DFT results

At the BLYP level, HfTi₂CN₂ (C2/m) shows a density of states within about 0.4 eV of the Fermi energy of 0.343 states/eV per atom.
At the DFT (PBEsol) level, CdCoO2 (Pmmm) (on the lattice of CdMnO2) shows a density of states within about 0.4 eV of the Fermi energy of 0.838 states/eV per atom and a largest on-site spin moment of 2.488 μB.
According to DFT (PBE), VSnS₄ (P-3m1) has a density of states within about 0.4 eV of the Fermi energy of 0.395 states/eV per atom, a spin polarization around the Fermi energy of -22.36 % and a largest on-site spin moment of 0.719 μB.
According to PBE+D3(BJ), Ge₄Si₅C₃ (P3m1) (at a pressure of 2 GPa) (remark: doubtful) has a density of states within about 0.4 eV of the Fermi energy of 0.155 states/eV per atom.
According to DFT (PBEsol), Ni₇Co₂Fe₃ (P-4m2) (+2.4% equibiaxial strain in (001), other strain components zero) has a density of states within about 0.4 eV of the Fermi energy of 0.831 states/eV per atom, a spin polarization around the Fermi energy of -54.77 %, a largest on-site spin moment of 2.818 μB, an energy difference ΔE with respect to the unstrained lattice of 16.72 meV atom⁻¹ and an average in-plane stress (tensile positive) of 10.29 GPa.
At the DFT (PBE) level, TaBe₁₂ (I4/mmm) shows a density of states within about 0.4 eV of the Fermi energy of 0.184 states/eV per atom.
At the DFT (PBEsol) level, NiFe₃Na₃O₈ (R-3m) (remark: doubtful) shows a density of states within about 0.4 eV of the Fermi energy of 0.549 states/eV per atom, a spin polarization around the Fermi energy of -93.90 % and a largest on-site spin moment of 1.184 μB.
According to DFT (PBEsol), Al₆Cu₅Ir (Pmmm) has a density of states within about 0.4 eV of the Fermi energy of 0.231 states/eV per atom.
At the DFT (PBEsol) level, hexagonal NiMg₂ (P6₂22) (under biaxial strain of +1% in the (11-20) plane) shows a density of states within about 0.4 eV of the Fermi energy of 0.506 states/eV per atom, an energy difference ΔE with respect to the unstrained lattice of 1.456 meV atom⁻¹ and an average in-plane stress (tensile positive) of 1.391 GPa.
At the DFT (PBEsol) level, Sn₄S₅Se₂Te (Cm) shows a density of states within about 0.4 eV of the Fermi energy of 0.131 states/eV per atom.
According to r2SCAN+D3(BJ), Sn₃Cu₂Au (Cm) (under biaxial strain of -0.75% in the (001) plane) has a density of states within about 0.4 eV of the Fermi energy of 0.332 states/eV per atom, an energy difference ΔE with respect to the unstrained lattice of 0.938 meV atom⁻¹ and an average in-plane stress (tensile positive) of -0.998 GPa.
According to DFT (PBEsol), HfW2TiO8 (Cmmm) (+1% uniaxial strain along [001]) has a density of states within about 0.4 eV of the Fermi energy of 0.411 states/eV per atom, an energy difference ΔE with respect to the unstrained lattice of 1.083 meV atom⁻¹ and a uniaxial tensile stress (negative in compression) of 3.303 GPa.